{"formula": "Ti-Ru-Ga compound Ti₃Ru₂Ga", "sg": "P4/mmm", "case": "keeping the Ti₃Fe₂Ga lattice", "xc": "MS-B86bl", "near-Fermi-level density of states (DOS, window half-width ≈ 0.2 eV) [states/eV per atom]": 0.400}
{"formula": "W₂VSi₂Ge", "sg": "Cmmm", "xc": "AM05", "near-Fermi-level density of states (DOS, window half-width ≈ 0.2 eV) [states/eV per atom]": 0.675}
{"formula": "Ca-Y-Pt-Ga compound CaYPtGa", "sg": "Amm2", "xc": "DFT (PBEsol)", "near-Fermi-level density of states (DOS, window half-width ≈ 0.2 eV) [states/eV per atom]": 0.772, "average v_F [10⁵ m/s]": 3.270, "G_Hill [GPa]": 21.53, "modulus of elasticity (Hill average) [GPa]": 58.33, "Drude ħω_p (rms average over x, y and z) [eV]": 3.390, "(ρλ)_avg over directions [10⁻¹⁶ Ω m²]": 16.92}
{"formula": "cuprostibite (dicopper antimonide)", "xc": "vdW-DF-cx", "near-Fermi-level density of states (DOS, window half-width ≈ 0.2 eV) [states/eV per atom]": 0.289}
{"formula": "zirconium niobium tungsten phosphide ZrNb₂WP₄", "sg": "Pmm2", "xc": "optB86b-vdW", "near-Fermi-level density of states (DOS, window half-width ≈ 0.2 eV) [states/eV per atom]": 0.385}
{"formula": "strontium nickel copper arsenide Sr₂NiCuAs₂", "sg": "P6̄m2", "case": "keeping the Sr₂NiCuP₂ lattice", "xc": "r2SCAN+rVV10", "near-Fermi-level density of states (DOS, window half-width ≈ 0.2 eV) [states/eV per atom]": 0.315}
{"formula": "zirconium bismuth antimonide Zr₂BiSb", "sg": "R3m", "case": "-2.25% [0001] uniaxial strain, lateral dimensions fixed", "xc": "DFT (PBEsol)", "near-Fermi-level density of states (DOS, window half-width ≈ 0.2 eV) [states/eV per atom]": 0.280, "average v_F [10⁵ m/s]": 3.090, "strain-induced change in total energy [meV atom⁻¹]": 5.698, "uniaxial tensile stress (negative in compression) [GPa]": -3.315}
{"formula": "Ca-Ti-Ni compound CaTiNi₂", "sg": "P4/mmm", "xc": "HSE12", "near-Fermi-level density of states (DOS, window half-width ≈ 0.2 eV) [states/eV per atom]": 0.448, "average v_F [10⁵ m/s]": 4.144}
{"formula": "Ti2CAs", "sg": "R-3m", "xc": "MS-PBEl", "near-Fermi-level density of states (DOS, window half-width ≈ 0.2 eV) [states/eV per atom]": 0.629, "average v_F [10⁵ m/s]": 3.413, "ΔE relative to P63/mmc [meV atom⁻¹]": 96.76}
{"formula": "TaNb3AsBi3", "sg": "Pmm2", "case": "+2.4% uniaxial strain along [010]", "xc": "HISS", "near-Fermi-level density of states (DOS, window half-width ≈ 0.2 eV) [states/eV per atom]": 0.199, "strain-induced change in total energy [meV atom⁻¹]": 4.642, "uniaxial tensile stress (negative in compression) [GPa]": 2.954}
{"formula": "Sc₆SiGeC₂", "sg": "Fm3̄m", "case": "under biaxial strain of +0.8% in the (001) plane", "xc": "DFT (r2SCAN)", "near-Fermi-level density of states (DOS, window half-width ≈ 0.2 eV) [states/eV per atom]": 0.460, "strain-induced change in total energy [meV atom⁻¹]": 2.001, "mean in-plane stress σ_∥ (positive = tensile) [GPa]": 2.236}
{"formula": "L12 Pt₃Ag", "case": "+2% [110] uniaxial strain, lateral dimensions fixed", "xc": "hybrid DFT (HSE06)", "near-Fermi-level density of states (DOS, window half-width ≈ 0.2 eV) [states/eV per atom]": 0.655, "average v_F [10⁵ m/s]": 5.384, "strain-induced change in total energy [meV atom⁻¹]": 5.657, "uniaxial tensile stress (negative in compression) [GPa]": 5.447}